First-principles data

| formula | space group | theory | result |
|---|---|---|---|
| monoclinic ScCo₃P₂ | #12 | r²SCAN | Js 0.015 T; spin polarization ratio at the Fermi level 9 % |
| Ca4Ni | Ibam | r²SCAN | zz component of the Ni electric-field-gradient tensor in its principal axis system 1.37 ×10²¹ V/m²; electric field gradient asymmetry η at the nickel nucleus 0.01; modulus of the nickel nuclear quadrupole coupling e²Qq/h 5.37 MHz; Ni NQR frequency ν_NQR (highest line) 2.68 MHz |
| NaIn(BF4)2 | P-3 | r²SCAN | hull distance 8 meV/atom; E_coh per atom 4.85 eV per atom; density 2.90 g/cm3 |
| CoRh2GeO6 | R3 | r2SCAN+U | Co local moment 2.56 μB |